## wurtzite GaN (P63mc), interstitial H next to interstitial N, charge +1, spin 1/2, about C1 symmetry, nucleus: Ga with 4 N at 1.91 to 1.92 Å, 1.91 Å from the atom with the most spin
PBEsol on HSE06 geometries results
⁶⁹Ga quadrupolar coupling constant C_Q: 19.5 MHz
net unpaired spin inside the atomic Voronoi polyhedron: -0.001 electrons